Simulation summary

Ba2CPNBr2 [Cm] was studied in PBEsol, where its bulk modulus equals 30 GPa.
Within HISS, GeSi3C3Sn [P1] is found to have a density of states within about 0.4 eV of the Fermi level of 0.089 states/eV per atom.
Within SevenNet-0 (machine-learned potential), Pd2Ge [I4/mmm] (remark: doubtful: it relaxed to a cell whose proportions differ from the given one's by over 8%) is found to have a formation energy of -0.5 eV/atom.
The (101) surface plane of Fe5Co3Pd2 [P4/mmm] (8.1 Å film) was studied in PBEsol, where its mean distance to the nearest neighbour equals 2.418 Å, its distance between the film's outermost nuclei equals 7.905 Å and its shortest distance between two atoms equals 2.318 Å.